We ran r2SCAN meta-GGA on Ga substituting for Si in YMn2Si2 in I4/mmm (25% Ga) and found that its density of states within about 0.4 eV of the Fermi level is 0.530 states/eV per atom, its spin polarisation near the Fermi level is -29.82 %, its net spin moment of the cell is 8.915 μB and its largest spin moment on one atom is 2.423 μB.

We ran HSE06 hybrid DFT on orthorhombic Ba2GaAsP in Pmmn, orthorhombic (remark: doubtful: it includes the strain energy of another functional's geometry) and found that its energy of formation is -0.97 eV per atom.

We ran HSE06 hybrid DFT on a substitutional cobalt impurity at the nickel site (Co_Ni) in hexagonal Mg5Ni in P-62m, hexagonal (1 out of 6) (remark: doubtful) and found that its net spin moment of the cell is 2.038 μB.

We ran r2SCAN meta-GGA on a neutral Ir vacancy (site 2 of 2) in CrIr3 in Pmmn (32-atom cell) and found that its mean outward shift of the defect site's first shell of neighbours is -0.036 Å and its largest shift of a host atom is 0.085 Å.

We ran optPBE-vdW on the (100) surface plane of tetragonal Cs2VOF5 in I4mm, tetragonal (6.2 Å thick film) and found that its electron affinity is 4.74 eV.

We ran r2SCAN meta-GGA on the (11-20) surface plane of trigonal ordered Hf0.5Zr0.25Ti0.25N in P3m1, trigonal (7.7 Å thick film) and found that its density of states within about 0.2 eV of the Fermi level is 0.498 states/eV per atom.

We ran v2-sregTM on a substitutional cadmium impurity at the aluminum site (Cd_Al) in tetragonal TiFe2Al in P4/mmm, tetragonal (25% Cd-doped) (remark: doubtful: the average over energy may be far from the value at the Fermi level itself, and can even change the other way) and found that its spin polarisation near the Fermi level is -51.24 %.

When the (110) surface plane of monoclinic RuNi4Al5 in C2/m, monoclinic (7.7 Å thick film) is calculated with TM (remark: doubtful: it includes the strain energy of another functional's geometry), the surface energy is 2.38 J/m².

We ran r2SCAN meta-GGA on neutral hydrogen at an interstitial site (H_i) in tetragonal Co9B2Ge4 in I-42m, tetragonal (30-atom supercell, referenced to the pure elements) and found that its defect formation energy is 0.14 eV.

When the (100) surface plane of monoclinic Sc5Co in C2/m, monoclinic (5.1 Å thick film) is calculated with r2SCAN+rVV10, the density of states within about 0.2 eV of the Fermi level is 1.342 states/eV per atom.

We ran DFT (PBEsol) on Y2AsTe in C2/m and found that its volume is 25.9 Å³ per atom.

When monoclinic K4LiCuAsSb in Cm, monoclinic is calculated with r2SCAN meta-GGA, the volume is 31.3 Å³ per atom.

We ran revTPSS on a neutral silicon monovacancy (V_Si) (site 1 of 5) in orthorhombic ordered Si0.5Sn0.5 in Imm2, orthorhombic (Sn-rich case, periodic cell with 30 atoms) (remark: doubtful: it includes the strain energy of another functional's geometry) and found that its defect formation energy is 1.80 eV.

When a neutral cobalt monovacancy (V_Co) (next to 2 Ag, 4 Co and 6 Cu) in monoclinic Co3Ag2Cu3 in Cm, monoclinic (24-atom supercell, referenced to the pure elements) is calculated with PET-OMat-S (machine-learned potential), the defect formation energy is 0.73 eV.

We ran HSE12 on a (10-11) slab of Rb2HfCl6 (parent-cubic {111} orientation, thickness of about 12 Å, with replacement of the outermost rubidium by thallium) and found that its ionization potential is 8.43 eV.

We ran r2SCAN meta-GGA on a substitutional sodium impurity at the yttrium site (Na_Y) in AlB2-type YB2 (1 out of 8) and found that its reflectance at 589 nm is 42.75 %, its refractive index at 589 nm is 2.478, its extinction coefficient at 589 nm is 2.284, its refractive index at 193 nm is 2.294 and its extinction coefficient at 193 nm is 1.440.